Simulation summary

Heusler FeCo2Ge in Fm-3m, neutral Fe-on-Co antisite, 32-atom cell, from the pure elements / PBEsol / defect formation energy: -0.20 eV
SnGeSi in No. 156, neutral Ge-on-Si antisite defect (Ge_Si) (next to 3 Ge and 1 Sn), 24-site supercell, all Δμ = 0 relative to the elemental phases / r2SCAN / defect formation energy: -0.22 eV
ScIrAs in No. 157, neutral missing As atom (v_As) (next to 6 Ir and 3 Sc), 27-site supercell, all Δμ = 0 relative to the elemental phases / PET-MAD-S 1.6 (machine-learned potential) / defect formation energy: 0.45 eV
ordered ZrGe0.5Si0.5O4 in No. 82, neutral Si-on-Zr antisite defect (Si_Zr) (site 1 of 2), 24-site supercell, all Δμ = 0 relative to the elemental phases / WC (remark: doubtful: it includes the strain energy of another functional's geometry) / defect formation energy: 6.84 eV
Mo4SSe5Te2 in Pm, neutral Se-on-Te antisite (site 2 of 2), 24-atom cell, from the pure elements / LDA (remark: doubtful: it includes the strain energy of another functional's geometry) / defect formation energy: -0.73 eV
Cr2SeTe in P-3m1, neutral Te vacancy, 32-atom cell, from the pure elements / PBE / defect formation energy: 2.64 eV
WMoCuAl5 in No. 123, neutral Cu-on-W antisite defect (Cu_W), 32-site supercell, all Δμ = 0 relative to the elemental phases / PET-OMAD-S (machine-learned potential) / defect formation energy: 0.21 eV
InTe, neutral missing Te atom (v_Te) in a sheet, in the tellurium-rich limit, using a cell of 36 atoms / MACE-MPA-0 (machine-learned potential) / defect formation energy: 2.01 eV